Calculated properties

Y3MnAu5 (R-3) by DFT (r2SCAN) (remark: the magnetic order is undecided) -> magnetization M 0.00 μB per atom